First-principles data

When AlGaTe2 in P4/mmm (1 + 1 superlattice) is calculated with HSE (remark: doubtful: it includes the strain energy of another functional's geometry), the E_f is -0.26 eV atom⁻¹.
We ran r2SCAN+D3(BJ) on Ti2AlO in P63/mmc and found that its E_f is -1.64 eV atom⁻¹.
We ran MACE-MPA-0 (machine-learned potential) on FePdNi₄ in #164 (2/2 superlattice) and found that its E_f is 0.05 eV atom⁻¹.
We ran r²SCAN on cubic Laves phase LaOs₂ and found that its E_f is -0.03 eV atom⁻¹.
We ran r²SCAN on TiBr2I2 in Cmmm (remark: doubtful: it includes the strain energy of another functional's geometry) and found that its E_f is -1.22 eV atom⁻¹.
We ran vdW-DF2 on MnPd₂Pt₂Ni₃ in #129 (2/2 superlattice) (remark: doubtful: it includes the strain energy of another functional's geometry) and found that its E_f is 0.03 eV atom⁻¹.
We ran MACE-MPA-0 (machine-learned potential) on Mn10FeCo in Cmmm (2 + 2 superlattice) and found that its E_f is -0.02 eV atom⁻¹.
We ran MACE-MPA-0 (machine-learned potential) on ZnHg₂TeSe₂ in #36 and found that its E_f is -0.33 eV atom⁻¹.
Experiment gives MnSe (Fm-3m) a formation enthalpy of -155.6 kJ/mol (cubic, 298 K). We ran GGA-PBEsol on α-MnSe in #225 (remark: not the ground state) and found that its E_f is -0.24 eV atom⁻¹.
We ran LDA on Cu₂ScAlO₄ in #166 (2/2 superlattice) and found that its E_f is -2.45 eV atom⁻¹.
We ran LAK on HfSeTe in #164 (remark: doubtful: it includes the strain energy of another functional's geometry) and found that its E_f is -1.15 eV atom⁻¹.
We ran r²SCAN on K₄Sn₂Ge₂As₂SbP in #6 (2/2 superlattice) and found that its E_f is -0.39 eV atom⁻¹.
We ran GGA-PBEsol on Ga₂S₂Te in #109 and found that its E_f is -0.57 eV atom⁻¹.
We ran HSE on Mg₂Ag₂AsP in #99 (3/3 superlattice) and found that its E_f is -0.35 eV atom⁻¹.
When HfZrRh₂Pd₂Ag₂ in #47 (1/1 superlattice) is calculated with SOGGA, the E_f is -0.61 eV atom⁻¹.
When LaScZr2P4 in P2/m (1 + 1 superlattice) is calculated with LDA (remark: doubtful: it includes the strain energy of another functional's geometry), the E_f is -1.46 eV atom⁻¹.
We ran mBEEF on BaPt₂BiSb in #11 (remark: doubtful: it includes the strain energy of another functional's geometry) and found that its E_f is -0.86 eV atom⁻¹.
When VCo₃ in #221 is calculated with r2SCAN+rVV10 (remark: doubtful: it includes the strain energy of another functional's geometry), the E_f is -0.02 eV atom⁻¹.
When MgNbFe₂ in #225 is calculated with RPA@PBEsol (remark: doubtful: it includes the strain energy of another functional's geometry), the E_f is 0.13 eV atom⁻¹.
When ScN (Fm-3m) is measured, the formation enthalpy is -284.5 kJ/mol (single crystal, 298 K). When B1 ScN is calculated with r²SCAN, the E_f is -2.22 eV atom⁻¹.
We ran r²SCAN on LiNaTa₂Se₆ in #38 and found that its E_f is -0.85 eV atom⁻¹.
We ran r²SCAN on MoAl₅ in #182 and found that its E_f is -0.27 eV atom⁻¹.
When SrAgAu₄ in #187 is calculated with MS-B86bl (remark: doubtful: it includes the strain energy of another functional's geometry), the E_f is -0.44 eV atom⁻¹.
We ran GGA-PBEsol on AuCO₃ in #167 and found that its E_f is -0.64 eV atom⁻¹.